We ran r2SCAN+rVV10 on a lone Re atom on free-standing graphene with a six-atom hole made by deleting a single ring (in its adsorbed configuration) (remark: the spin state depends on the k-mesh) and found that its Hirshfeld moment of Re is 3.36 μB and its net spin moment is 1 μB.

When Re single atom on pristine 1H-phase TaS₂ monolayer, free-standing (in its adsorbed configuration) is calculated with rev-vdW-DF2, the Hirshfeld moment of Re is 0.00 μB and the net spin moment is 0 μB.